Simulation summary

Compound  Space group  Case  Functional  Remark  log₁₀ Keq for the pairing reaction X + Y ⇌ XY at 100 °C (dilute limit, concentrations normalized per host atom)  log₁₀ Keq for the pairing reaction X + Y ⇌ XY at 400 °C (dilute limit, concentrations normalized per host atom)
Mo  Im-3m  Ti-F complex (substitutional Ti and off-center substitutional F on two Mo sites), 108-atom host supercell  DFT-r2SCAN  not checked against measurements; may include binding to the vacancy beside F; only an order of magnitude, with no vibrational entropy  6.0  3.6